[GGA-PBEsol] MgLa4Zn3 [Pmmm], Sr substituting for La (next to 6 La, 2 Mg and 6 Zn), 1 in 16: substitution energy = 0.34 eV
[r²SCAN] VRuCoSi3 [R3m], Pd substituting for Ru, 1 in 4: substitution energy = 0.20 eV
[PET-OMat-S (machine-learned potential)] Ge5Si7 [P2], Al substituting for Ge (site 1 of 3), 1 in 10: substitution energy = 0.44 eV
[PET-OMat-S (machine-learned potential)] A15 Nb3Al [Pm-3n], Fe substituting for Nb, 1 in 24: substitution energy = 0.32 eV
[rev-vdW-DF2] Ag4 Ga1 Sn3 Sr2 [C222, orthorhombic], Sb substituting for Sn (4-fold site), 1 out of 9 (remark: doubtful: it includes the strain energy of another functional's geometry): substitution energy = -0.13 eV
[r2SCAN+SOC] Ga4 Zr5 [P6_3/mcm, hexagonal], Ge substituting for Ga (8-fold site), 1 out of 16: substitution energy = -0.53 eV
[GGA-PBEsol] Bi1 F6 Tl1 [R-3, rhombohedral], Sn substituting for Bi, 1 out of 4 (remark: doubtful: it relaxed to a cell whose proportions differ from the given one's by over 8%): substitution energy = -0.07 eV
[GGA-PBEsol] Cd5 Hg1 Se1 Te5 [P3m1, trigonal], Ga substituting for Hg, 1 out of 4: substitution energy = 0.20 eV
[r²SCAN] Ni3 Se4 V1 [P-43m, cubic], Mn substituting for vanadium, 1 out of 4 (remark: doubtful: the cells may be in different spin or electronic states, so their differences needn't come from the stated change): substitution energy = 0.56 eV
[rev-vdW-DF2] Nb6RuAu [Pm-3], Ag substituting for Au, 1 in 4 (remark: doubtful: it includes the strain energy of another functional's geometry): substitution energy = 1.40 eV
[MACE-MPA-0 (machine-learned potential)] In1 Ir1 O4 [P2_1/c, monoclinic], Cl substituting for O (next to 2 In and 1 Ir), 1 out of 16: substitution energy = 1.94 eV
[HSE] Br3 Pb1 Tl1 [Cmcm, orthorhombic], S substituting for Br (2-fold site), 1 out of 18: substitution energy = 2.33 eV
[HSE] Br6 Cs2 Hg1 Pd1 [I4/mmm, tetragonal], Cl substituting for Br (next to 1 Pd), 1 out of 24: substitution energy = -0.22 eV
[r2SCAN+SOC] Mg4IrCu [I422], Pb substituting for Mg, 1 in 32 (remark: doubtful: it includes the strain energy of another functional's geometry): substitution energy = 0.58 eV
[HSE] Al13 Mn4 Si4 [I-4m2, tetragonal], Cu substituting for Mn, 1 out of 8 (remark: doubtful): substitution energy = 0.35 eV
[rMS-RPBEl] Nb2 Pd9 Y1 [P4/mmm, tetragonal], Ta substituting for Nb, 1 out of 8 (remark: doubtful: it includes the strain energy of another functional's geometry): substitution energy = -0.16 eV